Crystal & System & Theory & Hf–O(ligand) bond length [Å] & Shortest Hf–O(hydroxo) bond distance [Å] & Maximum Hf–OH bond distance [Å] & Distance from Hf to the nearest coordinated water oxygen [Å] & Longest Hf–O(aqua) distance [Å] \\
\hline
aqueous [Hf(NO3)(OH)3(H2O)3] complex & capped octahedral, singlet, ligand bound by 1 O; ligand, in any protonation state: nitrate & B3LYP-D4/C-PCM with no outer waters & 2.359 & 2.030 & 2.035 & 2.298 & 2.335 \\